Computed values

formula; symmetry; case; method; remark; surface energy [J/m2]
NaHgF3; R3c; (11-20) surface, 8.8 Å film; r²SCAN; -; 0.35
MnCs2Br6; Fm-3m; (111) face, 12.2 Å thin film; HSE; -; 0.06
Zr2Co2Al; Immm; (010) surface, 7.8 Å film; HISS; doubtful: it includes the strain energy of another functional's geometry; 2.27
IrV8; I4/mmm; (100) face, 8.9 Å thin film; r²SCAN; -; 3.16
HgAuS; C2/m; (001) face, 12.9 Å thin film; PET-OMAD-S (machine-learned potential); -; 0.59
Sc2AgGa; P4/mmm; (110) surface, 11.7 Å film; SOGGA; doubtful: it includes the strain energy of another functional's geometry; 1.42
CuRbFCl2; I4/mcm; (100) face, 3.6 Å thin film; PET-MAD-S 1.6 (machine-learned potential); -; 0.26
Al3AuRu2; P4/mmm; (110) face, 4.3 Å thin film; SevenNet-0 (machine-learned potential); -; 1.47
NbMo6; R-3; (10-10) surface, 6.8 Å film; HSE12s; doubtful: it includes the strain energy of another functional's geometry; 3.50
AuRuTa; I4mm; (110) face, 7.0 Å thin film; r²SCAN; -; 2.01
Co3RhMn4; I4/mmm; (100) face, 4.0 Å thin film; r2SCAN+rVV10; -; 2.44
Pt5Au; P4/mmm; (110) surface, 9.9 Å film; r2SCAN+SOC; doubtful: it includes the strain energy of another functional's geometry; 1.89
AuLa; Pnma; (001) face, 5.9 Å thin film; GGA-PBEsol; -; 1.09
ZrMoGe; Pnma; (010) surface, 7.1 Å film; r2SCAN+SOC; -; 2.33
MoNi3; Pmmn; (001) surface, 4.4 Å film; EAM (force field); -; 1.73
Ru2YCP; Cmcm; (100) face, 3.7 Å thin film; SOGGA; doubtful: it includes the strain energy of another functional's geometry; 2.16
Sn4Ti6Hf; R-3m; (10-11) face, 14.3 Å thin film; HISS; doubtful: it includes the strain energy of another functional's geometry; 1.81
CrIr5; P4/mmm; (110) surface, 7.6 Å film; PET-OMat-S (machine-learned potential); -; 2.92
Ga2Ti6C; Fm-3m; (111) face, 18.7 Å thin film; GGA-PBEsol; -; 2.05
ordered PbSnSe0.5Te1.5; C2/m; (010) face, 4.4 Å thin film; HSE; doubtful: it includes the strain energy of another functional's geometry; 0.15
ordered Ga0.2Al0.8P0.8As0.2; Imm2; (100) face, 5.8 Å thin film; GGA-PBEsol; -; 0.99
RuMnLaP2; I-4m2; (100) face, 8.0 Å thin film; MACE-MPA-0 (machine-learned potential); -; 1.37
CdCaBaAs2; Cmc21; (010) face, 8.8 Å thin film; GGA-PBEsol; -; 0.67
Sr4RhAg; C2/c; (001) surface, 11.5 Å film; PET-OMAD-S (machine-learned potential); -; 0.43
KCl2; C2/m; (010) face, 4.3 Å thin film; GGA-PBEsol; -; 0.24
Hf2Zr2CN; Cmmm; (100) surface, 11.3 Å film; r²SCAN; -; 2.20
ZnCd2S2Te; Cm; (010) face, 6.2 Å thin film; r2SCAN+SOC; doubtful: it includes the strain energy of another functional's geometry; 0.37
Zn2PdTa; P4/mmm; (110) face, 8.1 Å thin film; HSE12; doubtful: it includes the strain energy of another functional's geometry; 1.82
Ag2BaGeS4; I222; (010) face, 10.3 Å thin film; r²SCAN; -; 0.33
MgV4S8; F-43m; (001) surface, 4.9 Å film; r²SCAN; -; 0.36
SnIr2LaSb; P4/nmm; (100) face, 8.8 Å thin film; r²SCAN; -; 1.04
ZnRbP; P-6m2; (11-20) face, 10.1 Å thin film; DFT-LDA; doubtful: it includes the strain energy of another functional's geometry; 0.54